Simulation summary

Task: estimate the r2SCAN meta-GGA result for ThOsAl2P in I4mm.
Answer: net magnetization 0.00 μB/atom

Task: estimate the r2SCAN meta-GGA result for LuMnV2O6 in Pmc2_1.
Answer: E_f -2.83 eV atom⁻¹

Q: What does r²SCAN+rVV10 give for Cs4Nb2O7 in P-3m1?
A: The net magnetization is 0.00 μB/atom.

Q: What does r2SCAN meta-GGA give for LaIr2Al2 in P4/nmm?
A: The density ρ is 10.15 g/cm^3, the energy relative to competing phases is -18 meV per atom, the E_coh per atom is 6.04 eV atom⁻¹ and the D(EF) is 0.41 per eV per atom.

Task: estimate the r²SCAN+rVV10 result for Cs2AgBiF6 in Fm-3m.
Answer: net magnetization 0.00 μB/atom

Task: estimate the r2SCAN meta-GGA result for AgF4 in Fdd2.
Answer: density ρ 4.56 g/cm^3, energy relative to competing phases 57 meV per atom and E_coh per atom 2.16 eV atom⁻¹

Q: What does r²SCAN+rVV10 give for CaNbO2N in I2_12_12_1?
A: The density ρ is 4.85 g/cm^3, the energy relative to competing phases is 28 meV per atom and the E_coh per atom is 6.47 eV atom⁻¹.

Task: estimate the r2SCAN meta-GGA result for CrWO4 in C2/m.
Answer: density ρ 7.95 g/cm^3, energy relative to competing phases -24 meV per atom and E_coh per atom 6.15 eV atom⁻¹

Q: What does r²SCAN+U give for Co2V2O7 in Fdd2?
A: The density ρ is 3.87 g/cm^3 and the energy relative to competing phases is 20 meV per atom.

Task: estimate the r²SCAN+U result for TlFe2F7 in P2_1.
Answer: cell volume per atom 15.6 Å^3/atom

Task: estimate the GGA-PBE result for KMnFeF6 in F-43m.
Answer: theoretical minimum vertical gap between the valence and conduction bands 0.35 eV

Task: estimate the r2SCAN meta-GGA result for FePt2Cu in Cmmm.
Answer: E_f -0.27 eV atom⁻¹

In experiments on MgMn2O4 (phase not stated), the saturation moment per atom is 0.029 μB (4.2 K, approximate).
Task: estimate the GGA-PBE result for tetragonal MgMn2O4.
Answer: largest atomic magnetic moment 3.10 μ_B, volume magnetization μ0M 0.00 T and energy by which FM order is favored over the best competing order -112 meV per magnetic atom

Task: estimate the r²SCAN+rVV10 result for K2W3Mo3Te6 in P-6 (spin polarization neglected).
Answer: E_f -0.38 eV atom⁻¹

Task: estimate the r²SCAN+rVV10 result for Gd2Fe2Br in P6_3/mmc.
Answer: cell volume per atom 21.9 Å^3/atom

Q: What does r2SCAN meta-GGA give for KIrCd3 in Pm-3m?
A: The cell volume per atom is 28.5 Å^3/atom.